First-principles data

compound	system	method	remark	energy per atom to break the cluster up completely into isolated adatoms on the surface [eV]	formation energy per atom with respect to bulk metal [eV]	cluster binding energy per atom with respect to atoms in vacuum (> 0 if bound) [eV]	energy required to break up into separate 3- and 3-atom clusters on the surface [eV]
Ta_6/β-Si3N4(10-10), NH2 density 4.5 nm⁻², NH density 4.5 nm⁻²	lowest-energy isomer identified, without surface reaction	PBEsol	the same calculation in r2SCAN+rVV10 missed its lab check; rests on an intact structure that is metastable against reacting with the surface; a cluster reacted with the surface in this method; the flat form isn't level	4.11	2.79	6.14	5.54